{"formula": "GaSc₄YN₆", "sg": "P3m1", "case": "at the lattice parameters of YSc₄InN₆", "xc": "HSE06 hybrid DFT", "calculated band-gap energy [eV]": 1.3}